DFT results

When Sc2Cu3RhSi4 (space group C222) is calculated with DFT (PBEsol), the volume is 14.5 Å³ per atom.

When Sr2PtAl (space group R3m) (uniaxial [11-20] strain of -2%) is calculated with DFT (PBEsol), the volume is 32.8 Å³ per atom.